Task: estimate the r²SCAN+U result for triclinic Ga2 Mg1 O6 V1 (P1, #1).
Answer: electron occupation of the 4s subshell per gallium atom 0.5, Ga 4s-band center vs. VBM (occupied states) -6.85 eV, electron occupation of the 4p subshell per gallium atom 0.7, Ga 4p-band center vs. VBM (occupied states) -4.90 eV, electron occupation of the 3d subshell per vanadium atom 2.9 and V 3d-band center vs. VBM (occupied states) -3.36 eV

Task: estimate the r²SCAN+rVV10 result for tetragonal Ag1 Ba1 Bi2 Pt1 (P4/nmm, #129).
Answer: electron occupation of the 6s subshell per bismuth atom 1.8, bismuth 6s band centre (filled states only, Fermi level at zero) -11.12 eV, electron occupation of the 6p subshell per bismuth atom 3.8 and bismuth 6p band centre (filled states only, Fermi level at zero) -2.96 eV

Q: What does r2SCAN give for PtAuBi (F-43m)?
A: The electron occupation of the 5d subshell per platinum atom is 9.1, the platinum 5d band centre (filled states only, Fermi level at zero) is -3.16 eV, the electron occupation of the 5d subshell per gold atom is 9.7, the gold 5d band centre (filled states only, Fermi level at zero) is -4.06 eV, the electron occupation of the 6s subshell per bismuth atom is 1.9 and the bismuth 6s band centre (filled states only, Fermi level at zero) is -11.08 eV.

Q: What does r2SCAN give for orthorhombic B2 Ba1 Ga2 O7 (Cmcm, #63)?
A: The electron occupation of the 5p subshell per barium atom is 5.9, the Ba 5p-band center vs. VBM (occupied states) is -9.86 eV, the electron occupation of the 4s subshell per gallium atom is 0.5, the Ga 4s-band center vs. VBM (occupied states) is -5.41 eV, the electron occupation of the 4p subshell per gallium atom is 0.8 and the Ga 4p-band center vs. VBM (occupied states) is -3.26 eV.

Task: estimate the r2SCAN result for InAl11O17 (P63/mmc).
Answer: electron occupation of the 2p subshell per oxygen atom 5.2 and O 2p-band center vs. VBM (occupied states) -4.08 eV

Task: estimate the r2SCAN result for orthorhombic Ga1 Pt1 Yb1 (Pnma, #62).
Answer: electron occupation of the 5d subshell per ytterbium atom 1.9, ytterbium 5d band centre (filled states only, Fermi level at zero) -3.59 eV, electron occupation of the 4f subshell per ytterbium atom 13.7, ytterbium 4f band centre (filled states only, Fermi level at zero) -0.35 eV, electron occupation of the 5d subshell per platinum atom 9.0 and platinum 5d band centre (filled states only, Fermi level at zero) -3.60 eV

Q: What does r²SCAN+rVV10 give for tetragonal Eu1 Mg1 Rb2 Sb2 (P-4m2, #115)?
A: The electron occupation of the 4p subshell per rubidium atom is 6.0, the Rb 4p-band center vs. VBM (occupied states) is -12.93 eV, the electron occupation of the 5d subshell per europium atom is 1.8, the electron occupation of the 4f subshell per europium atom is 6.9, the Eu 4f-band center vs. VBM (occupied states) is -0.04 eV and the electron occupation of the 5s subshell per antimony atom is 1.6.

Q: What does r²SCAN+rVV10 give for tetragonal Ba2 Pd3 Sb4 Y1 (P-4m2, #115)?
A: The electron occupation of the 5p subshell per barium atom is 6.0, the barium 5p band centre (filled states only, Fermi level at zero) is -13.58 eV, the electron occupation of the 4d subshell per yttrium atom is 2.1, the yttrium 4d band centre (filled states only, Fermi level at zero) is -2.13 eV, the electron occupation of the 4d subshell per palladium atom is 9.4 and the palladium 4d band centre (filled states only, Fermi level at zero) is -2.92 eV.